Computed values

crystal & space group & theory & binding energy of the exciton by the Wannier-Mott model [eV] & radius of the exciton by the Wannier-Mott model [Å] \\
\hline
orthorhombic perovskite CaTiO$_{3}$ & - & the Wannier-Mott model (on r²SCAN's masses and permittivity) & 0.195 & 6.6 \\
Ba$_{2}$BiNbO$_{6}$ & R-3 & the Wannier-Mott model (on r²SCAN's masses and permittivity) & 0.104 & 12.6 \\
Tl3NbS4 & I-43m & the Wannier-Mott model (on r²SCAN's masses and permittivity) & 0.150 & 7.2 \\
ThOSe & P4/nmm & the Wannier-Mott model (on r²SCAN's masses and permittivity) & 0.047 & 20.0 \\
FeB$_{2}$ & Pnma & the Wannier-Mott model (on r²SCAN's masses and permittivity) & 0.006 & 39.6 \\